Simulation summary

Compound  Space group  System  Functional  Remark  Result
AgCl3Co  -  neutral vacancy on the silver sublattice in a sheet, 20 atoms per supercell  r²SCAN+rVV10  not the ground state  M_tot per cell 13 Bohr magnetons; largest local magnetic moment (spin contribution) 2.611 Bohr magnetons
orthorhombic AlAsO4  Cmmm, #65  -  vdW-DF-cx  -  directional harmonic mean hole mass ⟨1/mh*⟩⁻¹ 1.241 m0
hexagonal AuSiY(11-20)  P-6m2, #187  10.7 Å thick layer  r²SCAN+SOC  -  average DOS within approximately ±0.2 eV of the Fermi level 0.427 states/eV per atom
tetragonal Al2Co2NiPt(110)  P4mm, #99  3.9 Å thick layer  PBEsol  -  net magnetic moment μ 0.30 μB/atom
rhombohedral Bi2CuK5  R-3m, #166  -  r²SCANh  -  computed Eg 1.02 eV
Ag2AsS3  Imm2  (010) surface, 5.7 Å film  PET-OMAD-S (machine-learned potential)  -  E_surf 0.24 J m⁻²
monoclinic BiIn3Sn  C2/m, #12  cadmium at the indium position (next to 3 Bi, 6 In and 3 Sn), sublattice concentration 1/18  HSE06  doubtful: it includes the strain energy of another functional's geometry  substitutional energy 0.19 eV
hexagonal BiSe2Ti(11-20)  P-6m2, #187  7.0 Å thick layer  r2SCAN  -  average DOS within approximately ±0.2 eV of the Fermi level 0.263 states/eV per atom; spin polarisation near the Fermi level -26.27 %; largest local magnetic moment (spin contribution) 0.515 Bohr magnetons
triclinic Ag8Cu(010)  P-1, #2  9.7 Å thick layer  HSE06  -  work function 4.10 eV
rhombohedral Ba2GeNi(11-20)  R3m, #160  8.5 Å thick layer  PET-OMat-S (machine-learned potential)  -  E_surf 0.40 J m⁻²
trigonal Mo4S7Te  P3m1, #156  neutral vacancy on the molybdenum sublattice (site 4 of 4), 36 atoms per supercell  LDA  -  largest local magnetic moment (spin contribution) 0.000 Bohr magnetons
tetragonal Al3Y4Zn(110)  P4/mmm, #123  5.0 Å thick layer  LDA  doubtful  average DOS within approximately ±0.2 eV of the Fermi level 0.759 states/eV per atom